First-principles data

MACE-MPA-0 (machine-learned potential) run on Nb2Pd9Zn (P4/mmm), neutral vacant niobium site, 24-atom host supercell, chemical potentials taken from the elemental phases finished: defect formation enthalpy ΔHf = 2.09 eV
DFT-r2SCAN run on GdCoPb2Si (Fmm2) finished: mean density of states in a window of roughly ±0.4 eV centred on EF = 0.426 states/eV per atom, spin polarization P close to the Fermi level = -6.35 %, GH = 31.90 GPa, Young's modulus (Voigt–Reuss–Hill average) = 84.24 GPa, max. atomic spin moment ms = 7.133 Bohr magnetons, νH = 0.320
DFT (LDA) run on TaSn3S2Se6 (P2/m), sheet, 2 layers (remark: doubtful) finished: workfunction = 5.64 eV
TASK run on strontium gallium sulfide (SrGa2S4) (Cccm), substitutional antimony impurity at the sulfur site (site 1 of 2), substitution level 1/32 finished: net μ_spin per cell = 1 Bohr magnetons, max. atomic spin moment ms = 0.333 Bohr magnetons
DFT-HSE06 run on Mo3VS6Se2 (P-6m2), substitutional tantalum impurity at the molybdenum site (site 2 of 2), substitution level 1/9 (remark: doubtful: the moment doesn't fit the electron count, so bands are partly filled on this k-mesh) finished: theoretical energy of the lowest unoccupied state relative to the highest occupied state = 0.000 eV, net μ_spin per cell = 3.111 Bohr magnetons, max. atomic spin moment ms = 1.190 Bohr magnetons
DFT-r2SCAN run on Hf2Co6B (Fm-3m), (111) surface, 12.9 Å thick film finished: avg. NN distance rNN = 2.101 Å, distance between the top and bottom atomic planes of the slab = 10.94 Å, shortest interatomic distance = 1.942 Å
revM06 run on RuAl2 (I4/mmm), Pd substituting for Al, 25% Pd (remark: doubtful) finished: net μ_spin per cell = 0.037 Bohr magnetons, max. atomic spin moment ms = 0.029 Bohr magnetons
AM05 run on Mn3SnGe2 (P6/mmm) finished: mean density of states in a window of roughly ±0.4 eV centred on EF = 0.610 states/eV per atom, spin polarization P close to the Fermi level = -13.39 %, max. atomic spin moment ms = 2.099 Bohr magnetons
DFT-r2SCAN run on Zr5Sb4 (P63/mcm), substitutional phosphorus impurity at the antimony site (8-fold site), substitution level 1/16 finished: substitution energy = -1.85 eV
DFT-HSE06 run on ordered Cd0.75Zn0.25S (P3m1), substitutional tellurium impurity at the sulfur site (site 5 of 8), substitution level 1/24 finished: theoretical maximum gap around the Fermi energy = 2.212 eV, theoretical energy of the lowest unoccupied state relative to the highest occupied state = 2.212 eV
optPBE-vdW run on K2NaFeF6 (Fm-3m), neutral vacant sodium site, 40-atom host supercell, chemical potentials taken from the elemental phases finished: defect formation enthalpy ΔHf = 4.92 eV
B1WC run on Ba4Te2PS7 (Cm), pair arrangement: intermediate finished: theoretical maximum gap around the Fermi energy = 2.268 eV, theoretical energy of the lowest unoccupied state relative to the highest occupied state = 2.268 eV
DFT-PBEsol run on ZrTa2Ir2Ga2 (R-3m), neutral iridium-on-tantalum antisite, 28 atoms/cell finished: mean density of states in a window of roughly ±0.4 eV centred on EF = 0.472 states/eV per atom
DFT-PBEsol run on Ag4SbSe4 (C2/m) (remark: without LO-TO splitting) finished: maximum zone-center phonon frequency (no LO-TO splitting) = 191 cm^-1
optB88-vdW run on NbW2SnS8 (P3m1), neutral S vacancy (site 1 of 8), 36-atom cell, from the pure elements (remark: doubtful: it includes the strain energy of another functional's geometry) finished: defect formation enthalpy ΔHf = 4.01 eV
DFT-PBEsol run on Ta10Ga6C (P-31m) finished: mean density of states in a window of roughly ±0.4 eV centred on EF = 0.462 states/eV per atom
DFT-r2SCAN run on NbMo4Pt2Cu (P-4m2), substitutional palladium impurity at the copper site, substitution level 1/4 finished: unit-cell parameter a = 4.952 Å, lattice parameter c = 5.039 Å, doped-site bond distance d_avg, averaged over the 14 nearest neighbours = 2.892 Å, volume change per atom = 0.549 %
DFT-PBEsol run on Co2Cu5 (R-3m) finished: elastic stiffness constant C13 = 106.0 GPa, elastic stiffness constant C33 = 326.8 GPa, elastic stiffness constant C44 = 58.29 GPa, max. atomic spin moment ms = 1.630 Bohr magnetons, νH = 0.322, polycrystalline longitudinal elastic wave velocity vl = 5.531 km s⁻¹
r²SCAN+SOC run on Ba3CaMg (Cmcm), (001) surface, 12.5 Å thick film finished: theoretical band gap = 0.00 eV
HSE12 run on Ag4Al5 (P-1), (100) surface, 16.1 Å film finished: workfunction = 4.10 eV
DFT-HSE06 run on Co4GaSe8 (F-43m), (001) surface, 10.0 Å thick film (remark: doubtful: it includes the strain energy of another functional's geometry) finished: surface energy per unit area = 0.33 J m-2
DFT-r2SCAN run on NiCu3Al (Cm) finished: volume = 11.9 Å³/atom
WC run on Ga7P4As3 (Imm2), substitutional aluminum impurity at the gallium site (next to 3 As and 1 P), substitution level 1/14 finished: theoretical maximum gap around the Fermi energy = 1.191 eV, theoretical energy of the lowest unoccupied state relative to the highest occupied state = 1.191 eV
r²SCAN+SOC run on Ti6In2N (Fm-3m) finished: mean density of states in a window of roughly ±0.2 eV centred on EF = 1.362 states/eV per atom
PBEsol+D3(BJ) run on strontium tin oxide (SrSnO3) (Imma), substitutional silicon impurity at the oxygen site (3-fold site), substitution level 1/18 (remark: doubtful: it includes the strain energy of another functional's geometry) finished: substitution energy = 7.93 eV
DFT-r2SCAN run on CoCu8 (I4/mmm), (001) surface, 7.1 Å thick film finished: total magnetic moment per atom = 0.21 μB per atom
DFT-HSE06 run on SnGeSe3 (P-31m), Bi substituting for Sn, 1 in 6 (remark: doubtful: it includes the strain energy of another functional's geometry) finished: substitution energy = -0.44 eV
DFT-HSE06 run on Pd3Ni3AgAu2In6 (R3) finished: mean density of states in a window of roughly ±0.4 eV centred on EF = 0.364 states/eV per atom, PdNiAuIn2–PdNiAgIn2 mixing energy (P3m1 endmembers as reference) = 1.023 meV per atom
DFT-PBEsol run on zinc(II) oxide (ZnO) (I4/m), (110) surface, 17.4 Å thick film finished: EA = 4.63 eV; vs measured: ZnO (P63mc): electron affinity 4.3 eV (n-type)
r²SCAN0 run on BaIrPdO6 (P312), neutral hydrogen interstitial defect, 27 atoms/cell finished: theoretical maximum gap around the Fermi energy = 2.256 eV, theoretical energy of the lowest unoccupied state relative to the highest occupied state = 2.256 eV, net μ_spin per cell = 8 Bohr magnetons, max. atomic spin moment ms = 1.379 Bohr magnetons
DFT-HSE06 run on SrLa2ZrO6 (R3), substitutional titanium impurity at the zirconium site, substitution level 1/4 finished: substitution energy = 1.23 eV
MACE-MPA-0 (machine-learned potential) run on La4SnSbSe2 (P2/m), neutral vacant tin site, 32-atom host supercell, chemical potentials taken from the elemental phases finished: defect formation enthalpy ΔHf = 2.16 eV